Calculated properties

plasma-free ALD of Pt onto Pt(111) from (η5-C5H5)Pt(CH3)3 and HCOOH, dosed in that order, doses: 10 Pa for 2 s then 100 Pa for 10 s, with 5 s purges; a mean-field microkinetic model on r²SCAN+rVV10//rev-vdW-DF2 (worse than guessing on published processes) (remark: this model missed its lab check; the precursor already loosens a ligand as it lands; the model has no sink for the precursor's carbon, so any that stays limits growth; no growth of Pt, with solid C favoured; that may be false, as this functional puts deposition too far uphill; not yet steady); net Pt growth per cycle (200 °C) 0.0060 atoms/nm²